We ran HSE06 on a vacant O site with 2 N occupying 2 adjacent O sites, near the amorphous HfO2/amorphous In2O3 interface (at a depth of 6.5 Å in amorphous In2O3 from interface 1) (remark: one site in one model; one charge is only metastable; the glass itself may hold the carrier; involves a charge at which two N have bonded as N2 or its anion; the defect moves or rebonds away from this site; includes a wider rearrangement of the stack; this method missed its lab check) and found that its transition level above valence band of amorphous In2O3 (+6/+5) is 2.24 eV and its transition level above valence band of amorphous In2O3 (+5/+4) is 2.32 eV.